1. amorphous HfO2 with 6.7 OH per 100 Å² of surface, reaction O-[C3H9Si]* + Hf(OiPr)4 → O-Hf(OiPr)3* + [C3H9Si]OiPr (Hf(OiPr)4 = tetraisopropoxohafnium) at a full inhibitor layer of (dimethylamino)trimethylsilane (bound by SiMe3(NMe2) + H* → SiC3H9* + C2H7N; 2.5 per nm²), less one molecule per cell,, 1.19 nm² cell, gas at 10 Pa: transition-state theory on r2SCAN+rVV10 (remark: not checked against measurements; an upper limit; one patch of a glass that a learned potential made; with estimated vibrations) decadic logarithm of the reaction probability per incident molecule at 250 °C 0.0
2. clean TiN(100) surface, full inhibitor layer of CF3C2H4SH (bound by CF3C2H4SH → C3H4SF3* + ½ H2), 1.78 nm² cell, 5.6 molecules per nm²: r2SCAN+rVV10 (remark: its electronic state is in doubt; the full layer is bonded otherwise than a lone molecule) maximum opening diameter after the weakest-bound molecule is lost 1.2 Å, fraction of the surface shadowed by the molecules' van der Waals spheres 1, largest opening diameter 0.0 Å, mean h_top of the molecules, measured from the surface 6.5 Å
3. amorphous SiO2 with 4.1 OH per 100 Å² of surface, reaction O-[C3H9Si]* + AlHMe2 → O-AlHMe* + [C3H9Si]Me (AlHMe2 = hydridodimethylaluminium) at a full inhibitor layer of (dimethylamino)trimethylsilane (bound by SiMe3(NMe2) + H* → SiC3H9* + C2H7N; 2.8 per nm²), 1.45 nm² cell, gas at 10 Pa: transition-state theory on ωB97M-V//r2SCAN+rVV10 (remark: not checked against measurements; one patch of a glass that a learned potential made; the slab has a lower form; with estimated vibrations) decadic logarithm of the rate coefficient in s⁻¹ for reaction out of the adsorbed state at 250 °C -1.1
4. bare W(110), tetrakis(dimethylamido)hafnium adsorbed on a full inhibitor layer of aniline (bound by aniline → C6H6N* + ½ H2; 2.7 per nm²), 1.48 nm² cell: r2SCAN+rVV10 (remark: not checked against measurements) molecular adsorption energy (negative if bound) -0.97 eV